DFT results

HSE06 gives monoclinic GdBr2Cl in C2/m a calculated band gap of 5.00 eV.